{"compound": "hydroxylated monoclinic HfO2(-111) surface with 2.3 terminal and 2.3 bridging OH groups per nm²", "system": "reaction O-H* + Ru(dmbd)(CO)3 → O-Ru(CO)3(dmbd·H)* (Ru(dmbd)(CO)3 = tricarbonyl(2,3-dimethylbutadiene)ruthenium), 1.31 nm² cell, gas at 10 Pa", "method": "transition-state theory on r2SCAN+rVV10", "remark": "this method missed its lab check on sticking probabilities; a lower path may exist; the product can fall back, so it assumes a further step that takes 1 s; with estimated vibrations", "lg(r_net / s⁻¹) per site, competing pathways excluded, T = 150 °C": -12.4, "lg(r_net / s⁻¹) per site, competing pathways excluded, T = 250 °C": -11.9, "lg(r_net / s⁻¹) per site, competing pathways excluded, T = 350 °C": -12.6, "lg(r_net / s⁻¹) per site, competing pathways excluded, T = 450 °C": -13.1}